formula; theory; remark; result
splitting of chemisorbed SiBrI into adsorbed SiI and a bromine adatom on Si-terminated TaSi2(10-12); r²SCAN+rVV10//rev-vdW-DF2; the same calculation in rev-vdW-DF2 missed its lab check; reaction barrier measured from the adsorbed reactant 0.22 eV
elementary step cyclo[C(CH2CH3)(SiH2)CHCHCHCH]* ⟶ cyclo[C(CH2CH3)(SiH)CHCHCHCH]* + H* on the Ru/Si-terminated (110) facet of RuSi in the CsCl structure; optB88-vdW//rev-vdW-DF2; the same calculation in rev-vdW-DF2 missed its lab check; reaction barrier measured from the adsorbed reactant 0.55 eV
splitting of chemisorbed HCN into adsorbed CN and a hydrogen adatom on Al-terminated RuAl(100); rev-vdW-DF2; "this method missed its lab check; the saddle has no imaginary mode on a rigid slab"; "reaction barrier measured from the adsorbed reactant 1.05 eV; Ea,app (from the gas-phase reactant) -0.49 eV"
the reaction MoHOCl3* → MoOCl3* + H* on Mo(110); r²SCAN+rVV10//rev-vdW-DF2; "the same calculation in rev-vdW-DF2 missed its lab check; only an estimate, as no saddle converged"; reaction barrier measured from the adsorbed reactant 0.48 eV
the reaction CCHCHCHO* → CCHCHCO* + H* on W(110); RPBE//rev-vdW-DF2; -; reaction barrier measured from the adsorbed reactant 0.37 eV
bond-breaking step that turns adsorbed CH3CN into adsorbed CH2CN plus hydrogen adatom on Al/Co-terminated CoAl(110); RPBE//rev-vdW-DF2; -; "reaction barrier measured from the adsorbed reactant 1.51 eV; Ea,app (from the gas-phase reactant) 0.34 eV"
bond-breaking step that turns adsorbed AlCl2F into adsorbed AlCl2 plus fluorine adatom on Al/Ni-terminated NiAl(110); rev-vdW-DF2; this method missed its lab check; "reaction barrier measured from the adsorbed reactant 0.67 eV; Ea,app (from the gas-phase reactant) -1.11 eV"
MoOI2(ads) → MoOI(ads) + I(ads) on hexagonal MoSi2(10-11) (Si termination); rev-vdW-DF2; "this method missed its lab check; the barrier may be too low, as DFT didn't follow the whole path"; reaction barrier measured from the adsorbed reactant 0.72 eV